{"compound": "Al2O3: α-Al2O3 with 1 C and 2 H added, structure 13dc4a", "method": "PBEsol", "energy from the start [eV]": -5.81}
{"compound": "PrNiAs2", "space_group": "#67", "method": "r²SCAN", "remark": "4f moments left out", "net magnetic moment [μB per atom]": 0.00}